Computed values

| compound | symmetry | system | measured | theory | remark | result |
|---|---|---|---|---|---|---|
| As1 Nb1 P1 Ta1 | Pc | - | - | PBEsol | - | formation energy -0.86 eV atom⁻¹ |
| Cs2 S1 Sb2 Se1 Te2 | P1 | - | - | HSE06 | - | atomic volume 44.7 Å^3/atom |
| N2 Rb1 V1 | I-42d | - | - | HLE16 | doubtful | mean high-frequency relative permittivity 15.06; long-wavelength refractive index n∞ averaged over polarisation directions 3.881 |
| Al1 As1 O4 | P3_121 | - | - | HSE06 | - | calculated bandgap energy 6.31 eV |
| I4 In2 Sr1 | C2/m | biaxially strained by -2.4% in the (010) plane | - | rev-vdW-DF2 | - | strain energy 3.163 meV/atom; half-trace of the in-plane stress tensor (compression negative) -0.514 GPa |
| ordered Cd0.6Hg0.4Se | R3m | - | - | PBEsol | without LO-TO splitting | highest phonon wavenumber at q = 0 (without LO–TO splitting) 190 cm^-1 |
| W5Mo | P4/mmm | - | - | PET-OMat-S (machine-learned potential) | - | formation energy 0.00 eV atom⁻¹ |
| CsAsSTe | R3m | - | - | HSE06 | - | atomic volume 30.3 Å^3/atom |
| In1 Pd2 Pt2 | Immm | - | - | HSE06 | - | calculated bandgap energy 0.00 eV |
| As2 K1 Ta1 | I-42d | biaxially strained by +0.8% in the (001) plane | - | PET-OMat-S (machine-learned potential) | - | atomic volume 34.9 Å^3/atom |
| Ir1 Sc1 Sn1 | F-43m | - | - | PET-OMAD-S (machine-learned potential) | without LO-TO splitting | highest phonon wavenumber at q = 0 (without LO–TO splitting) 213 cm^-1 |
| BaPbI | R-3m | - | - | rVV10 | - | formation energy -1.28 eV atom⁻¹ |
| AlB2-type ZrB2 | P6/mmm | +1.5% shear strain between [0001] and [1-100] | unstrained ZrB2 (hexagonal, P6/mmm): resistivity 9.2 μΩ cm | PBEsol | - | resistivity ρ at 300 K 4.8 micro-ohm cm |
| ordered In0.6Al0.4N | I-4m2 | - | - | r2SCAN | - | atomic volume 13.3 Å^3/atom |
| Ca1 Co3 Ge1 Sn1 | P-6m2 | same cell size and shape as CaRh3SnGe | - | r2SCAN | doubtful | min. optical phonon freq. at Γ (imag. as negative) 75.39 cm^-1 |
| Cu2 S1 Te2 | C2/m | biaxially strained by -1.5% in the (001) plane | - | HSE06 | - | near-Fermi-level density of states (DOS, window half-width ≈ 0.2 eV) 0.270 states/eV per atom; strain energy 1.769 meV/atom; half-trace of the in-plane stress tensor (compression negative) -0.835 GPa |